Crystal, Space group, Case, Theory, Computed widest gap near the Fermi level [eV], Computed gap between filled and empty levels [eV]
monoclinic Mg4SSe2Te, Cm, "neutral S_Te defect, 32-atom simulation cell", DFT-PBEsol, 2.085, 2.085